Simulation summary

| formula | space group | system | functional | result |
|---|---|---|---|---|
| Ca1 F1 S1 | C2/m | on the lattice of BaSF | HSE06 hybrid DFT | wavenumber of the lowest-lying optical phonon at the Brillouin zone centre (negative if imaginary) -82.42 cm^-1 |
| SnSi5 | I-4m2 | at 1.5 GPa | WC | V/N 22.0 Å^3/atom |
| Ag1 Li1 Lu1 | P-62m | - | r2SCAN+SOC | V/N 20.8 Å^3/atom |
| Ba2 C4 Ca1 O12 Sr1 | Pm | - | r2SCAN meta-GGA | cell parameter a 6.642 angstrom; b 5.277 angstrom; length of lattice vector c 8.268 angstrom; calculated density 3.815 g/cc; mean distance to the closest neighbouring atom 1.540 angstrom; conventional unit cell angle β 105.2 ° |